First-principles data

Task: estimate the HSE06 result for BaFe₂O₄ in #182.
Answer: theoretical minimum direct band gap 4.83 eV, crystal density 4.55 g/cm^3 and decomposition energy ΔEd (compound minus competing phases) 17 meV per atom
Experimentally, BaFe2O4 (hexagonal, P63/mmc) has a density of 4.78 g/cm³ (298 K, X-ray).

Task: estimate the r²SCAN result for BFeSi₂W₄ in #140.
Answer: max. atomic moment 2.38 μB, μ0M 0.26 T, magnitude of the spin polarization at the Fermi level 8 % and lowest energy among non-FM spin configurations, referenced to FM 2 meV per magnetic atom